Calculated properties

## Be2CuInS4 (I-42m)
r²SCAN results
low-frequency dielectric constant: 9.0